{"formula": "gaseous ZrCl3(hfac)⁺", "case": "doublet, cation of: trichloro(hexafluoroacetylacetonato)zirconium", "xc": "ωB97X-D3(BJ)", "shortest Zr–Cl bond length (central atom to ligand) [angstrom]": 2.270, "largest Zr–Cl separation between centre and ligand [angstrom]": 2.445, "Zr–O interatomic distance (central atom to ligand) [angstrom]": 2.043, "Cl-Zr-Cl bond angle (min.) [°]": 64, "θ_max(Cl–Zr–Cl) [°]": 114, "minimum Cl-Zr-O angle [°]": 92}